* Mg-doped, O-deficient Pca2_1 HfO2 with Mg on 3.12% of cation sites and O vacancies on 1.56% (charge-compensating) plus 1.56% (uncompensated) of the O sites, zero external stress, random alloy modelled by one Hf31MgO62 SQS: r²SCAN+rVV10 V per cation 33.00 Å3, average polar distortion amplitude per anion, measured from the fluorite positions 0.277 Å
* Si(001) with an overlayer of Si4O5N2, Si atom (bonded to 3 O at 1.59 to 1.62 Å and 1 N at 1.70 Å; bonded to the added O; 1.1 Å into the amorphous Si4O5N2 from the interface) at interstitial O (charge 0; 0.5 Å into the Si from the interface) in a stack: DFT-HSE06 (remark: one small model of the interface) IAO atomic charge of silicon in the electronic ground state 1.72 e
* single layer Ge2SSe of SnS type (upper: Ge and S, lower: Ge and Se), energy-minimized from a polar starting model: r²SCAN+rVV10 (remark: not checked against measurements; another form is lower than the polar one) effective charge from the dipole moment per metal atom divided by its polar displacement 4.3 e
* a single S adatom on Ta(110): r²SCAN+rVV10 (remark: this method missed its lab check on barriers) adatom migration barrier for hopping in the most favourable direction 0.715 eV